Compound & System & Functional & Remark & Result \\
\hline
amorphous GaZnO_x (Ga/Zn = 1/1) & O atom (bonded to 1 Ga and 2 Zn; 3.22 Å from the defect) at an O vacancy holding one H (charge -1; as H on metal; the missing O was bonded to 1 Ga and 3 Zn; nearest metals Zn at 1.7 Å, Zn at 1.9 Å, Ga at 2.2 Å, Zn at 2.6 Å and Ga at 3.2 Å) & LAK on r2SCAN geometries & such values missed their lab check; a learned potential made the glass; metals trap two of the electrons & nuclear quadrupole coupling constant C_Q of ¹⁷O 4.80 MHz \\
amorphous phase of In-Ga-Zn-O with 3:1:1 cation stoichiometry & O atom (bonded to 2 In and 2 Ga at 1.95 to 2.47 Å), quenched structure 6, no defects & LAK on r2SCAN geometries & such values missed their lab check; a learned potential made the glass & nuclear quadrupole coupling constant C_Q of ¹⁷O 1.24 MHz \\
amorphous GaZnO_x (Ga/Zn = 1/2) & O atom (bonded to 4 Zn; 2.70 Å from the defect) at an O vacancy holding one H (charge +1; as H on metal; the missing O was bonded to 1 Ga and 3 Zn; nearest metals Zn at 1.7 Å, Zn at 2.3 Å, Zn at 2.5 Å, Zn at 2.6 Å and Ga at 3.3 Å) & HSE06 on r2SCAN geometries & such values missed their lab check; a learned potential made the glass; includes a lasting rearrangement of the glass & nuclear quadrupole coupling constant C_Q of ¹⁷O 3.84 MHz \\
amorphous InZnO_x (In/Zn = 2/1) & O atom (bonded to 3 In and 1 Zn; 3.79 Å from the defect) at interstitial H (charge -1; as H on metal; nearest metals In at 1.8 Å, In at 1.9 Å, In at 3.0 Å, In at 3.4 Å and Zn at 3.7 Å) & HSE06 on r2SCAN geometries & such values missed their lab check; a learned potential made the glass; usually not the lowest form at this charge; includes a lasting rearrangement of the glass & nuclear quadrupole coupling constant C_Q of ¹⁷O 2.19 MHz \\
amorphous phase of In-Ga-Zn-O with 3:2:1 cation stoichiometry & O atom (bonded to 3 In and 1 Ga at 1.85 to 2.35 Å), quenched structure 5, no defects & r2SCAN with semicore states & such values missed their lab check; a learned potential made the glass & nuclear quadrupole coupling constant C_Q of ¹⁷O -2.72 MHz \\
In$_2$O$_3$ in the amorphous state & O atom (bonded to 4 In; 2.98 Å from the defect) at an O vacancy holding two H (charge 0; as two H on metals; the missing O was bonded to 3 In; nearest metals In at 2.2 Å, In at 2.3 Å, In at 2.4 Å, In at 3.2 Å and In at 3.2 Å) & HSE06 on r2SCAN geometries & such values missed their lab check; a learned potential made the glass & nuclear quadrupole coupling constant C_Q of ¹⁷O 3.97 MHz \\
amorphous InZnO_x (In/Zn = 1/3) & O atom (bonded to 2 In and 2 Zn; 3.91 Å from the defect) at an O vacancy holding one H (charge -1; as H on metal; the missing O was bonded to 1 In and 3 Zn; nearest metals Zn at 1.5 Å, Zn at 1.9 Å, In at 2.2 Å, Zn at 2.7 Å and Zn at 2.9 Å) & HSE06 on r2SCAN geometries & such values missed their lab check; a learned potential made the glass; it may ionize in a larger cell; metals trap two of the electrons, and in HSE06 such forms are almost never as stable as charge +1 & nuclear quadrupole coupling constant C_Q of ¹⁷O -2.31 MHz \\
amorphous phase of In-Ga-Zn-O with 4:2:3 cation stoichiometry & O atom (bonded to 2 In and 2 Zn; 3.19 Å from the defect) at an O vacancy holding one H (charge -1; as H on metal; the missing O was bonded to 2 In and 1 Ga; nearest metals In at 1.8 Å, In at 1.8 Å, Ga at 2.1 Å, In at 3.1 Å and Ga at 3.2 Å) & DFT-r2SCAN & such values missed their lab check; a learned potential made the glass; it may ionize in a larger cell; metals trap two of the electrons, and in HSE06 such forms are almost never as stable as charge +1 & nuclear quadrupole coupling constant C_Q of ¹⁷O -4.35 MHz; asymmetry parameter of the nuclear quadrupole interaction 0.52 \\
amorphous In-Ga oxide (In:Ga = 2:1) & O atom (bonded to 2 In and 1 Ga; to 3 In and 1 Ga without the defect; 2.47 Å from the defect) at interstitial H (charge -1; as a hydroxyl; nearest metals Ga at 2.3 Å, In at 2.4 Å, In at 2.5 Å, In at 2.7 Å and In at 2.8 Å) & HSE06 on r2SCAN geometries & such values missed their lab check; a learned potential made the glass; it may ionize in a larger cell; metals trap two of the electrons, and in HSE06 such forms are almost never as stable as charge +1 & nuclear quadrupole coupling constant C_Q of ¹⁷O 3.69 MHz \\
amorphous InZnO_x (In/Zn = 5/1) & O atom (bonded to 3 In and 1 Zn; 3.31 Å from the defect) at an O vacancy holding one H (charge -1; as H on metal; the missing O was bonded to 3 In; nearest metals In at 1.7 Å, In at 2.0 Å, In at 2.3 Å, In at 2.9 Å and Zn at 3.4 Å) & LAK on r2SCAN geometries & such values missed their lab check; a learned potential made the glass; the structure isn't a minimum in HSE06; it may ionize in a larger cell; metals trap two of the electrons, and in HSE06 such forms are almost never as stable as charge +1 & nuclear quadrupole coupling constant C_Q of ¹⁷O 1.56 MHz \\
amorphous In-Ga-Zn oxide (In:Ga:Zn = 2:1:3) & O atom (bonded to 2 Ga and 1 Zn; 3.45 Å from the defect) at an O vacancy (charge 0; the missing O was bonded to 2 In, 1 Ga and 1 Zn; nearest metals In at 1.7 Å, Zn at 1.9 Å, Ga at 2.1 Å, In at 2.7 Å and Zn at 3.7 Å) & DFT-r2SCAN & such values missed their lab check; a learned potential made the glass & nuclear quadrupole coupling constant C_Q of ¹⁷O -3.95 MHz; asymmetry parameter of the nuclear quadrupole interaction 0.82 \\
amorphous InGaZnO4 (cooled at 3 K/ps) & O atom (bonded to 1 In, 1 Ga and 1 Zn; 3.17 Å from the defect) at an O vacancy holding two H (charge 0; as two H on metals; the missing O was bonded to 2 In and 2 Zn; nearest metals In at 2.0 Å, Zn at 2.0 Å, Zn at 2.2 Å, In at 2.7 Å and Ga at 3.3 Å) & LAK on r2SCAN geometries & such values missed their lab check; a learned potential made the glass & nuclear quadrupole coupling constant C_Q of ¹⁷O 4.84 MHz \\
amorphous GaZnO_x (Ga/Zn = 1/5) & O atom (bonded to 2 Ga and 1 Zn; 2.88 Å from the defect) at an O vacancy (charge +2; the missing O was bonded to 1 Ga and 3 Zn; nearest metals Zn at 2.2 Å, Zn at 2.4 Å, Zn at 2.8 Å, Ga at 2.9 Å and Ga at 3.1 Å) & HSE06 on r2SCAN geometries & such values missed their lab check; a learned potential made the glass; includes a lasting rearrangement of the glass & nuclear quadrupole coupling constant C_Q of ¹⁷O 6.77 MHz \\
amorphous InZnO_x (In/Zn = 1/2) & O atom (bonded to 1 In and 3 Zn; 3.33 Å from the defect) at an O vacancy holding one H (charge +1; as H on metal; the missing O was bonded to 2 In and 1 Zn; nearest metals Zn at 1.8 Å, In at 2.0 Å, In at 2.3 Å, In at 3.2 Å and Zn at 3.5 Å) & DFT-r2SCAN & such values missed their lab check; a learned potential made the glass & nuclear quadrupole coupling constant C_Q of ¹⁷O -3.75 MHz; asymmetry parameter of the nuclear quadrupole interaction 0.61 \\
amorphous phase of In-Ga-Zn-O with 1:1:2 cation stoichiometry & O atom (neighbours Zn at 1.91 Å (which has 4 O), Zn at 1.96 Å (5 O), Zn at 2.03 Å (4 O), Zn at 2.05 Å (4 O); 2.58 Å from the defect) at interstitial H (charge -1; as H on metal; nearest metals Zn at 1.8 Å, Zn at 1.8 Å, Zn at 2.5 Å, Zn at 2.7 Å and In at 3.0 Å) & HSE06 on r2SCAN geometries & such values missed their lab check; a learned potential made the glass; usually not the lowest form at this charge; the sign means little, as η is near 1 & nuclear quadrupole coupling constant C_Q of ¹⁷O 1.90 MHz; asymmetry parameter of the nuclear quadrupole interaction 0.93 \\
amorphous In-Ga-Zn oxide (In:Ga:Zn = 5:1:3) & O atom (bonded to 2 In and 2 Zn; 3.34 Å from the defect) at an O vacancy holding two H (charge 0; as two H on metals; the missing O was bonded to 2 In and 2 Zn; nearest metals In at 2.1 Å, Zn at 2.3 Å, In at 2.4 Å, Zn at 2.6 Å and Zn at 3.7 Å) & DFT-r2SCAN & such values missed their lab check; a learned potential made the glass & nuclear quadrupole coupling constant C_Q of ¹⁷O 2.62 MHz; asymmetry parameter of the nuclear quadrupole interaction 0.35 \\